Calculated properties

Within MS-PBEl, S5 Te3 W4 [Pm, no. 6] (remark: doubtful: it includes the strain energy of another functional's geometry) is found to have an energy of mixing from WTe2 and WS2 in the Pmn21 structure of -20.00 meV/atom.
Within LDA, Sb incorporated on the Se sublattice (next to 1 Cd and 3 Hg) in Cd2 Hg2 Se3 Te1 [P3m1, no. 156] (substituted fraction x = 1/12) (remark: doubtful: it includes the strain energy of another functional's geometry) is found to have a substitution energy of 1.3 eV.
the Cu1 In2 Ni2 (11-20) surface [P3m1, no. 156] (d_slab = 8.4 Å) was studied in BLYP, where its work function equals 4.1 eV.
the Ge1 Ta1 (001) surface [P213, no. 198] (d_slab = 10.2 Å) was studied in r2SCAN+SOC, where its density of states within about 0.2 eV of the Fermi level equals 0.360 states/eV per atom.
Within r2SCAN+SOC, a neutral Zn vacancy in SrPd2ZnGa [I-4m2] (25-atom cell, from the pure elements) (remark: doubtful: it includes the strain energy of another functional's geometry) is found to have a formation energy of 1.2 eV.
Within SCAN+rVV10, Fe substituting for Cr in BaCrS2 [P4/nmm] (1 in 8) is found to have a net spin moment of the cell of 0.000 μB and a largest spin moment on one atom of 3.561 μB.
Within LDA, the Cr1 Fe1 Si1 (110) surface [F-43m, no. 216] (d_slab = 9.4 Å) (remark: doubtful: it includes the strain energy of another functional's geometry) is found to have a surface energy of 3.2 J/m².
The (001) surface of CoGe [Pnma] (9.1 Å film) was studied in optB86b-vdW, where its work function equals 4.7 eV.
Se substituting for Cl (14-fold site) in YH6Cu3O6Cl3 [P-3m1] (1 in 6) was studied in PBEsol+DMFT (remark: not the ground state), where its largest lasting moment of a d shell in the paramagnet equals 0.876 μB and its largest instantaneous moment of a d shell equals 0.947 μB.
Within GGA-PBEsol, a (001)-oriented slab of Mo1 Ni2 (approximately 8 Å in thickness, {0001}-oriented with respect to the parent hexagonal axes) is found to have a lattice constant a of 4.464 Å, a lattice constant b of 7.663 Å, a mean distance to the nearest neighbour of 2.503 Å and a height between the outermost atoms of 6.177 Å.
Within GGA-PBEsol, Mn incorporated on the Li sublattice (6-fold site) in Hg1 Li4 P2 [R-3m, no. 166] (substituted fraction x = 1/16) is found to have a calculated gap between filled and empty levels of 0.000 eV.
Within r2SCAN+D3(BJ), a 2D sheet of Ge1 Ta1 Te4 [Cmc21, no. 36] (1 ML) is found to have a formation energy of -0.1 eV per atom.